DFT results

compound & symmetry & case & method & mean density of states in a window of roughly ±0.4 eV centred on EF [states/eV per atom] \\
\hline
hexagonal Nb4GaC3 (niobium gallium carbide) & P6_3/mmc, hexagonal & Hf(Nb) center (3-fold site), 4.17% Hf & r2SCAN meta-GGA & 0.273 \\